Crystal	Space group	Case	Method	Remark	Density of electronic states g(E) within roughly 0.4 eV on either side of the Fermi level [states/eV per atom]
ditungsten boride (W2B)	No. 140	bismuth dopant on a tungsten site (BiW), 1 in every 16 substituted	optB88-vdW	-	0.511
AlIn3P4	No. 166	-	HSE	-	0.366
Zr2Ti4C5	No. 12	-	HSE	-	0.379
BiPt2Sb	No. 187	neutral bismuth-on-antimony antisite (BiSb), supercell of 32 atoms	r²SCAN	-	0.471
AuTi6As2	No. 157	neutral vacancy on the titanium sublattice (VTi) (11-fold site), supercell of 27 atoms	rev-vdW-DF2	doubtful: a label or description may not fit the structure that was computed	0.949
La3Pt2In3	P-62m	neutral La vacancy, 24-atom cell	WC	-	0.702
InCa5Si2	No. 69	neutral vacancy on the calcium sublattice (VCa) (7-fold site), supercell of 32 atoms	LDA (VWN)	doubtful: the average over energy may be far from the value at the Fermi level itself, and can even change the other way	0.681
Al3Pd2La	No. 191	neutral vacancy on the aluminum sublattice (VAl), supercell of 36 atoms	BEEF-vdW	-	0.506